zincblende cadmium monosulfide, Bi_{S} by HSE06 => distance between Bi and its nearest neighbor Cd in the 0 charge state 2.75 Å, off-center displacement of Bi (charge state 0) 0.02 Å, distance between Bi and its nearest neighbor Cd in the -1 charge state 2.70 Å, off-center displacement of Bi (charge state -1) 0.03 Å